When the reaction HfCl4 → HfCl3* + Cl* at a full inhibitor layer of benzenethiol (bound by PhSH → C6H5* + S* + ½ H2; 1.9 per nm²) on Ru(0001) (clean surface) (surface cell area 1.57 nm², p = 10 Pa) is calculated with transition-state theory on r²SCAN+rVV10 (remark: not checked against measurements; a higher saddle may lie on the way; from a constrained structure, not a true saddle; the inhibitors move aside, over an unknown barrier; the product can fall back, so it assumes a further step that takes 1 s; with estimated vibrations), the log10 of the net rate per site in s⁻¹ at 150 °C, for this reaction in the absence of competing ones is -5.3, the log10 of the net rate per site in s⁻¹ at 250 °C, for this reaction in the absence of competing ones is -6.8 and the log10 of the net rate per site in s⁻¹ at 350 °C, for this reaction in the absence of competing ones is -7.8.

When the reaction [C2H5O]* + HfI4 → I* + [C2H5O]HfI3 at a full inhibitor layer of ethanol (bound by EtOH + OH* → C2H5O* + H2O; 5.9 per nm²) on amorphous HfO2 with 6.7 OH per nm² (1.19 nm² cell, gas at 10 Pa) is calculated with transition-state theory on optB88-vdW//r²SCAN+rVV10 (remark: not checked against measurements; from a constrained structure, not a true saddle; in the adsorbed product the ligand only bridges to the surface; one patch of a glass that a learned potential made; other bonds change too; the products lie above the transition state; with estimated vibrations), the log10 of the net rate per site in s⁻¹ at 150 °C, for this reaction in the absence of competing ones is 0.4, the log10 of the net rate per site in s⁻¹ at 250 °C, for this reaction in the absence of competing ones is -0.1 and the log10 of the net rate per site in s⁻¹ at 350 °C, for this reaction in the absence of competing ones is -0.4.